According to DFT (r2SCAN), the (30-32) surface of HfTa2B6 (P6/mmm) has a surface energy γ of 2.19 J/m2. At the DFT (r2SCAN) level, a (112)-oriented NiRu3Ga4 surface (Pmmm, no. 47) (treated as non-magnetic) shows a surface energy γ of 1.83 J/m2. At the r2SCAN+rVV10 level, the (213) surface of PbTe2 (I4/mcm) shows a surface energy γ of 0.39 J/m2. According to DFT (r2SCAN), a (111)-oriented Y3Cu2 surface (P4/mbm, no. 127) has a surface energy γ of 1.13 J/m2. At the r2SCAN+rVV10 level, the (210) surface of BaSn3S4 (P21/m) shows a surface energy γ of 0.39 J/m2. According to DFT (r2SCAN), a (111)-oriented Fe8Co2Ga surface (C2/m, no. 12) has a surface energy γ of 2.47 J/m2. At the DFT (r2SCAN) level, the (10-11) surface of Mn3Ge2 (R-3m) shows a surface energy γ of 1.26 J/m2. At the DFT (r2SCAN) level, a (001)-oriented Fe3Co4Al surface (P4/mmm, no. 123) shows a surface energy γ of 2.78 J/m2. At the DFT (r2SCAN) level, a (110)-oriented thortveitite-type Y2Si2O7 surface shows a surface energy γ of 1.12 J/m2. At the DFT (r2SCAN) level, a (210)-oriented BaAu3Sb surface (P4/nmm, no. 129) (remark: perhaps lowered by a distortion) shows a surface energy γ of 0.50 J/m2. At the DFT (r2SCAN) level, a (010)-oriented SrLaMgRuO6 surface (Pc, no. 7) shows a surface energy γ of 1.44 J/m2. At the DFT (r2SCAN) level, a (201)-oriented Ti3Si2 surface (P4/mbm, no. 127) shows a surface energy γ of 2.16 J/m2. According to DFT (r2SCAN), a (10-10)-oriented Y2Pd12Ge7 surface (P-3, no. 147) has a surface energy γ of 1.28 J/m2. According to r2SCAN+rVV10, a (110)-oriented α-Hg3S2Cl2 surface has a surface energy γ of 0.49 J/m2. At the DFT (r2SCAN) level, a (100)-oriented HfFeAl surface (Amm2, no. 38) shows a surface energy γ of 1.94 J/m2. At the DFT (r2SCAN) level, a (30-1)-oriented Cr2TiS4 surface (C2/m, no. 12) shows a surface energy γ of 0.74 J/m2. According to DFT (r2SCAN), a (111)-oriented half-Heusler ZrPtPb surface has a surface energy γ of 1.52 J/m2. At the DFT (r2SCAN) level, a (010)-oriented AlPSe2S2 surface (P222, no. 16) shows a surface energy γ of 0.32 J/m2. According to DFT (r2SCAN), a (11-1)-oriented HfMoO4 surface (P2/c, no. 13) has a surface energy γ of 1.21 J/m2. At the r2SCAN+U level, a (010)-oriented NaGdTi2O6 surface (Pmn2_1, no. 31) shows a surface energy γ of 1.08 J/m2. According to DFT (r2SCAN), a (001)-oriented Fe3CoGa surface (Cm, no. 8) has a surface energy γ of 2.08 J/m2. At the r2SCAN+rVV10 level, the (012) surface of Sm4AlSe2 (Cmcm) shows a surface energy γ of 1.02 J/m2. At the DFT (r2SCAN) level, a (210)-oriented MgAl2GeN4 surface (Pmn2_1, no. 31) shows a surface energy γ of 2.15 J/m2. At the DFT (r2SCAN) level, a (02-21)-oriented L11 PdAg surface (R-3m, no. 166) shows a surface energy γ of 1.37 J/m2.